DFT results

Ni₃(PO₄)₂·8H₂O (C2/m) by r²SCAN+U+rVV10 → magnetic moment per atom 0.00 Bohr magnetons per atom
Co₃FeY₂Si₄ (P4̄m2) by DFT (r2SCAN) → magnetic moment per atom 0.00 Bohr magnetons per atom
AlFe₃Sc₂ (R3̄m) by DFT (r2SCAN) → magnetic moment per atom 0.00 Bohr magnetons per atom
Zr₂MnNa₂S₆ (C2/m) by DFT (r2SCAN) → magnetic moment per atom 0.00 Bohr magnetons per atom
Ti2Co3In (P4/mmm) by DFT (r2SCAN) → magnetic moment per atom 0.18 Bohr magnetons per atom
BiRhPu (Pnma) by DFT (r2SCAN) → magnetic moment per atom 0.00 Bohr magnetons per atom
Ir₂Sr₂O₇ (Imma) by DFT (r2SCAN) → magnetic moment per atom 0.10 Bohr magnetons per atom
GdBrCl₂ (C2/m) by r²SCAN+rVV10 → magnetic moment per atom 0.00 Bohr magnetons per atom
Al₂Mn (Cmmm) by DFT (r2SCAN) → magnetic moment per atom 0.00 Bohr magnetons per atom
BaFeGe3 (I4mm) by DFT (r2SCAN) → magnetic moment per atom 0.00 Bohr magnetons per atom
Mg2ZrNi (P4mm) by DFT (r2SCAN) → magnetic moment per atom 0.10 Bohr magnetons per atom
YbRu3B2 (P6/mmm) by DFT (r2SCAN) → magnetic moment per atom 0.15 Bohr magnetons per atom
AcPa9O20 (P-1) by DFT (r2SCAN) → magnetic moment per atom 0.27 Bohr magnetons per atom
CrIn₂LiBr₆ (P2₁/c) by r²SCAN+U+rVV10 → magnetic moment per atom 0.30 Bohr magnetons per atom
HfPuK₂S₄ (P2/m) by DFT (r2SCAN) → magnetic moment per atom 0.00 Bohr magnetons per atom
Cr2Ni9Ir (P-1) by DFT (r2SCAN) → magnetic moment per atom 0.41 Bohr magnetons per atom